Calculated properties

compound, case, method, remark, result
methylated a-SiO2 (SiOCH model) with 2.8 Si-CH3 and 1.4 OH per nm², "H2 adsorbed on a full inhibitor layer of bis(dimethylamino)dimethylsilane (bound by SiMe2(NMe2)2 + H* → SiC4H12N* + C2H7N; 0.7 per nm²), simulation cell cross-section 1.45 nm²", transition-state theory on HSE06-D3(BJ)//r²SCAN+rVV10, r2SCAN+rVV10 missed its lab check on layers' densities and losses; one patch of a glass that a learned potential made; the slab may have a lower form, log10 of the molecular desorption rate constant in s⁻¹ at 150 °C 12.6; log10 of the molecular desorption rate constant in s⁻¹ at 250 °C 12.6; log10 of the molecular desorption rate constant in s⁻¹ at 350 °C 12.6; log10 of the molecular desorption rate constant in s⁻¹ at 450 °C 12.5
surface decomposition of SiH2Cl2* to SiHCl2* + H* on the Si termination of CoSi2(111), -, harmonic transition-state theory on rev-vdW-DF2, this method missed its lab check on barriers; the saddle is mainly another motion than the bond's breaking, "log10 of the rate constant of the forward reaction in s⁻¹ at 200 °C 8.9; log10 of the rate constant of the forward reaction in s⁻¹ at 300 °C 9.4; log10 of the rate constant of the forward reaction in s⁻¹ at 400 °C 9.9; log10 of the reverse rate constant in s⁻¹ at 300 °C, per site at unit coverages 1.0; log10 γ at 300 °C, γ = reaction probability per gas-surface collision -3.5"
C6* (chain) → CCCC* + C2* on Si-terminated Mo3Si(110), chain-C6: a chain of bare carbon atoms, RPBE//rev-vdW-DF2, not checked against measurements, ΔE_rxn (species adsorbed separately) 0.08 eV
gas-phase reaction SnH3(NCO) → SnH2 + HNCO, -, PBE0-D3(BJ), -, transition-state imaginary wavenumber (magnitude) 1322 cm⁻¹; TS Sn-H bond distance (cleaving bond) 1.791 Å; TS Sn-N bond distance (cleaving bond) 2.274 Å; forming N-H bond length in the transition state 1.462 Å
SiMe2Cl2 adsorbed on amorphous Al2O3 with 7.2 OH per nm², associative (non-dissociative) adsorption at 0.90 nm⁻², r²SCAN+rVV10, "one small patch, and a learned potential made the glass; the surface is metastable, as it has a lower form; at best metastable, as a reacted form is lower in r2SCAN+rVV10", surface distortion energy 0.07 eV; molecular deformation energy on adsorption 0.02 eV; interaction energy of the deformed adsorbate and surface -0.79 eV; adsorption energy contribution from nonlocal vdW correlation -0.39 eV
gas-phase dissociative ionization e⁻ + GaH2(OiPr) → GaH(OiPr) + H⁺ + 2 e⁻, -, B2GP-PLYP-D3(BJ)//ωB97X-D3(BJ), not checked against measurements, thermochemical threshold Eth(0 K) 16.88 eV
amorphous InGaZnO4 (cooled at 3 K/ps), "O atom (bonded to 3 In and 1 Zn; 3.36 Å from the defect) at an O vacancy holding one H (charge +1; as H on metal; the missing O was bonded to 1 In, 1 Ga and 2 Zn; nearest metals Ga at 1.9 Å, Zn at 2.1 Å, Zn at 2.5 Å, In at 2.6 Å and Ga at 3.5 Å)", HSE06 on r²SCAN geometries, "such values missed their lab check; a learned potential made the glass; the sign means little, as η is near 1", ¹⁷O quadrupole coupling constant (C_Q) -2.36 MHz
free pair of neutral chromium and zirconium atoms, lowest of the calculated electronic states, scalar-relativistic r²SCAN, -, ΔE from the lowest to the next-lowest electronic configuration found at R = 1.4 Å 0.20 eV; ΔE from the lowest to the next-lowest electronic configuration found at R = 1.5 Å 0.34 eV; ΔE from the lowest to the next-lowest electronic configuration found at R = 1.6 Å 0.76 eV; ΔE from the lowest to the next-lowest electronic configuration found at R = 1.8 Å 0.07 eV; ΔE from the lowest to the next-lowest electronic configuration found at R = 2 Å 0.12 eV